At the HSE03 level, the (100) surface plane of orthorhombic Nb5Sn in Cmmm (4.6 Å thick) (remark: doubtful: it includes the strain energy of another functional's geometry) shows a surface energy of 2.03 J/m².

At the PBEsol level, the (10-10) surface plane of hexagonal AuInSc in P6_3/mmc (16.5 Å thick) shows a surface energy of 1.42 J/m².

According to r2SCAN, the (11-20) surface plane of hexagonal Hf2N4NbZr in P-6m2 (7.7 Å thick) has a surface energy of 2.46 J/m².

According to HSE06, the (101) surface plane of tetragonal In2PdSn4Sr2 in I4/mmm (22.7 Å thick) (remark: doubtful: it includes the strain energy of another functional's geometry) has a surface energy of 0.48 J/m².